When CsCl-type HgLi (Pm-3m) is calculated with r²SCAN, the ħω_p is 8.41 eV, the Fermi velocity v_F (rms) is 12.9 ×10⁵ m/s and the ρ_0λ product is 9.13 ×10⁻¹⁶ Ω m².
We ran r²SCAN on orthorhombic Cd7Th6 (Pbam) and found that its resistivity–mean free path product along the worst axis is 41.6 ×10⁻¹⁶ Ω m².